{"formula": "pristine Al(111)", "case": "ordered monolayer of the phosphonic acid C10H6F17O3P (R-PO(OH)2 → RPO3* + H2, R = 1H,1H,2H,2H-perfluorodecyl), molecules packed at 2.42 per nm², 1 to a cell", "xc": "rev-vdW-DF2", "remark": "this kind of calculation missed its lab check; such tilts were far too large", "tail tilt angle θ from the surface normal [degrees]": 52}
{"formula": "pristine Cu(100)", "case": "ordered monolayer of the alcohol C8H18O (R-OH → RO* + ½ H2, R = octyl), molecules packed at 3.94 per nm², 1 to a cell", "xc": "rev-vdW-DF2", "remark": "this kind of calculation missed its lab check; such tilts were far too large", "tail tilt angle θ from the surface normal [degrees]": 42}